Computed values

compound	space group	system	theory	remark	result
monoclinic hafnia	P2_1/c	La–In defect pair (La_Hf–In_Hf), charge -1, spin 1/2, about C1 symmetry, nucleus: Hf with 7 O at 2.01 to 2.34 Å, 2.17 Å from the atom with the most spin	DD-PBE0 on HSE06 geometries	this charge is never the stable one; the isotropic part lacks core polarization	isotropic ¹⁷⁷Hf hyperfine coupling a -24.5 MHz; axial ¹⁷⁷Hf hyperfine coupling b (A∥ = a + 2b) -0.80 MHz
scandium trialuminide (Al3Sc)	Pm-3m	L12 structure, in compression along [111], other stresses relaxed	RPBE	past the first instability in r2SCAN	true compressive stress (at 14% compressive strain) 30.3 GPa; true compressive stress (at 16% compressive strain) 33.3 GPa; true compressive stress (at 18% compressive strain) 36.4 GPa; true compressive stress (at 19% compressive strain) 37.6 GPa; true compressive stress (at 20% compressive strain) 37.1 GPa; true compressive stress (at 22% compressive strain) 31.5 GPa
germanium (Ge)	Fd-3m	ordered alloy formed by replacing 1 out of every 16 Ge atoms with As, neutral Ge15As cell of symmetry F-43m, in tension along [111], other stresses relaxed	r2SCAN	not checked against measurements; earlier instabilities weren't tested	ideal tensile strength (first peak of the true stress) 12.4 GPa; engineering tensile strain at the peak stress 17.5 %; change in the ideal tensile strength from the pure host's -14.6 %
gas-phase reaction WOCl4(pyridine) + e⁻ → WCl4(pyridine)⁺ + O⁻ + e⁻	-	py: pyridine	B2GP-PLYP-D3(BJ)//ωB97X-D3(BJ)	not checked against measurements	thermochemical threshold energy at 0 K 11.91 eV
amorphous Al2O3/amorphous In3GaZn2O8 heterostructure	-	O atom (bonded to 3 Al at 1.74 to 1.84 Å; 2.9 Å from the defect's centre; 1.6 Å into the amorphous Al2O3 from the interface) at an O vacancy with added 2 F (charge 0; 0.7 Å into the amorphous In3GaZn2O8 from the interface) in a stack	PBEsol ΔSCF on HSE06 geometries	atoms' shifts narrowly missed their lab check; one small model of the interface	core-level O 1s binding-energy shift (relative to the same atom without the defect) -0.55 eV; initial-state part of the O 1s shift (relative to the same atom without the defect) -0.60 eV; final-state (screening) part of the O 1s shift (relative to the same atom without the defect) 0.05 eV
wurtzite ZnO	P63mc	Ag on Zn's site next to Mg on Zn's site, charge 0, spin 1/2, about C1 symmetry, nucleus: Mg with 4 O at 1.92 to 1.96 Å, part of the defect, 3.37 Å from the atom with the most spin	HSE06	-	quadrupole coupling eQVzz/h of ²⁵Mg -2.82 MHz; field-gradient asymmetry η 0.63; net spin on the atom (in its Voronoi cell) -0.002 electrons
adsorbed Rh(CH2CHCH2) on RhAl(110) (mixed Al/Rh termination, Cl precoverage 3.0 nm⁻²)	-	1.01 nm² cell	RPBE//rev-vdW-DF2	the same calculation in rev-vdW-DF2 missed its lab check on clean surfaces; the layer rearranges into a higher form than its reference, and a lower one may exist	formation energy (against Rh(s), CH4(g) and H2(g)) 3.67 eV; change in adsorption energy from the clean surface (positive if weaker) 0.13 eV
interstitial oxygen near the 4H-SiC(11-20)/SiO2 interface	-	0.0 Å into the amorphous SiO2 from interface 1, bonded to 3 Si at charge +2, bonded to 2 Si at charge -2	TASK	one site in one model; includes a wider rearrangement of the stack; the defect moves or rebonds away from this site; its depth differs with its charge; the same calculation in HSE06 missed its lab check	effective correlation energy U (charge +1) 0.10 eV; effective correlation energy U (charge 0) 1.57 eV